Simulation summary

Formula; Case; Method; Remark; Result
the reaction cyclo[CH(SiCl)CHCHCHCH]* → (Cp)* + SiCl* on Si-terminated C54-TiSi2(111); -; optB88-vdW//rev-vdW-DF2; "not checked against measurements; the surface itself rearranges"; ΔE_rxn (species adsorbed separately) -0.06 eV
dried non-crystalline SiO2 featuring exposed, strained Si sites and free OH groups at an areal density of 1.4 nm⁻²; "reaction [C6H5N]H* + HfCl4 → [C6H5N]HfCl3* + HCl at a full inhibitor layer of aniline (bound by aniline → C6H6N* + H*; 1.4 per nm²), less one molecule per cell,, cell footprint 1.45 nm²"; optB88-vdW//r2SCAN+rVV10; "not checked against measurements; one patch of a glass that a learned potential made; the slab has a lower form"; "ΔE, separated reactants → adsorbed products -0.12 eV; reaction energy between isolated reactants and isolated products 0.35 eV"
Si28B6P4O75 glass (a borophosphosilicate with Si, B and P in the atomic proportions 14:3:2); reaction Si-O + H2 → Si-H + H-O of one molecule with one Si-O bond, for one 1.6 Å Si–O bond chosen for its low-energy transition state, attacked Si coordinated by 4 O, leaving O by 2 Si, Si–O–Si angle 149°; PBE0-D3(BJ) on r2SCAN+rVV10 geometries; "the same calculation in r2SCAN+rVV10 missed its lab check on reaction energies; the glass is a bond-switching model"; ΔE_rxn (vs. free molecule + empty glass, negative = favourable) 0.81 eV
organosilicate glass (SiCOH) with CH3/Si = 1 (Si22C22O33H66 model); reaction Si-CH3 + H2 → Si-H + CH4 of one molecule with one Si-CH3 bond, one bond chosen as representative, 1.84 Å long, coordination 3 O + 1 C at the attacked Si and 3 H + 1 Si at the leaving C, angles to the bond at that C 110°, 111°, 113°; r2SCAN+rVV10; "this method missed its lab check on reaction energies; the glass is a bond-switching model"; E(reacted glass) + E(gas-phase by-product) − E(pristine glass) − E(gas-phase reactant) 0.00 eV
N-transfer step from adsorbed NHN to the Ni(111) surface, NHN* → NH* + N*; -; r2SCAN+rVV10//rev-vdW-DF2; not checked against measurements; ΔE_rxn (species adsorbed separately) -1.53 eV
TiN(100) (clean surface); "reaction HfCp(NMe2)3 → C11H22HfN3* + H* (by C-H scission, with the H going to the surface's N; HfCp(NMe2)3 = (cyclopentadienyl)tris(dimethylamido)hafnium), cell footprint 1.16 nm²"; optB88-vdW//r2SCAN+rVV10; not checked against measurements; reaction energy from the separated reactants to the adsorbed products, with the surface annealed -0.90 eV
a-SiCN:H (39 at.% H, Si36N22C28H54); reaction Si-CH3 + H2S → Si-SH + CH4 of one molecule with one Si-CH3 bond, minimum over the sampled bonds of this type; r2SCAN+rVV10; "this method missed its lab check on reaction energies; the glass is a bond-switching model"; E(reacted glass) + E(gas-phase by-product) − E(pristine glass) − E(gas-phase reactant) -1.04 eV
the reaction CH3Br* → CH3* + Br* on Al/Sc-terminated Al3Sc(111); -; RPBE//rev-vdW-DF2; not checked against measurements; ΔE_rxn (species adsorbed separately) -1.41 eV
reaction Rh(cyclo[CH2CH2CHCHCH2CHCHCH])(EtCp)* → Rh(EtCp)* + cyclo[CH2CH2CHCHCH2CHCHCH]* on Rh(211); -; optB88-vdW//rev-vdW-DF2; this method puts whole depositions too far uphill; ΔE_rxn (species adsorbed separately) -1.00 eV
monoclinic ZrO2(-111), hydroxylated (4.5 bridging OH per nm²); "reaction [C6H6N]* + Hf(NMe2)4 → NMe2* + [C6H6N]Hf(NMe2)3* (Hf(NMe2)4 = tetrakis(dimethylamido)hafnium) at a full inhibitor layer of aniline (bound by aniline + OH* → C6H6N* + H2O; 2.3 per nm²), cell footprint 1.33 nm²"; HSE06-D3(BJ)//r2SCAN+rVV10; "not checked against measurements; in the adsorbed product the ligand only bridges to the surface"; ΔE, separated reactants → adsorbed products -0.91 eV
Ru(0001) (clean surface); "reaction Ru(tmm)(CO)3 → C7H5O3Ru* + H* (by C-H scission; Ru(tmm)(CO)3 = tricarbonyl(trimethylenemethane)ruthenium) at a full inhibitor layer of ethanol (bound by EtOH → C2H5O* + ½ H2; 5.7 per nm²), cell footprint 1.57 nm²"; rev-vdW-DF2//r2SCAN+rVV10; "not checked against measurements; the inhibitors move aside, over an unknown barrier"; ΔE, separated reactants → adsorbed products 0.45 eV
amorphous Si3N4 with 4.3 NH2 and 4.3 NH per 100 Å² of surface; "reaction N-H* + Ru(tmm)(CO)3 → N-Ru(CO)3(tmm·H)* (Ru(tmm)(CO)3 = tricarbonyl(trimethylenemethane)ruthenium) at a full inhibitor layer of trichloro(propyl)silane (bound by Si(nPr)Cl3 + H* → SiC3H7Cl2* + HCl; 2.6 per nm²), less one molecule per cell,, cell footprint 1.16 nm²"; rev-vdW-DF2//r2SCAN+rVV10; "not checked against measurements; its edge-sharing tetrahedra may be unusually reactive; one patch of a glass that a learned potential made; the slab has a lower form"; ΔE, separated reactants → adsorbed products 0.95 eV
Nb(CH3O)5* dissociation to Nb(CH3O)4* + CH3O* on NbSi2(10-12)-Si; -; RPBE//rev-vdW-DF2; this method puts whole depositions too far uphill; ΔE_rxn (species adsorbed separately) -0.76 eV
SiClF3* → SiF3* + Cl* on the Mo/Si-terminated (110) surface of tetragonal MoSi2; -; r2SCAN+rVV10//rev-vdW-DF2; not checked against measurements; ΔE_rxn (species adsorbed separately) -1.11 eV
clean Si(001)-2×1 having a lone gallium atom in the subsurface position just under the site; reaction AsH3(g) → AsH2* + H* (dissociative adsorption) at the two atoms of one dimer (bare Si and bare Si), cell cross-section 2.36 nm² parallel to the surface; rev-vdW-DF2//r2SCAN+rVV10; not checked against measurements; product energy referenced to the separated reactants -2.20 eV
amorphous Al2O3 with 7.2 OH per nm²; "reaction O-H* + MoCl5 → O-MoCl4* + HCl at a full inhibitor layer of pyrrole (bound by pyrrole + OH* → C4H4N* + H2O; 2.7 per nm²), 1.11 nm² cell"; optB88-vdW//r2SCAN+rVV10; "not checked against measurements; one patch of a glass that a learned potential made; the separated products may be too high; the slab has a lower form"; reaction energy between isolated reactants and isolated products -0.64 eV